Computed values

| crystal | system | functional | average Bader charge of N [e] |
|---|---|---|---|
| wurtzite AlN with Zn on 16.7% of the cation sites and Hf on 16.7% of the cation sites | (0001) film at +2% biaxial strain, one quasi-random Al32Zn8Hf8N48 cell | r2SCAN+rVV10 | -2.23 |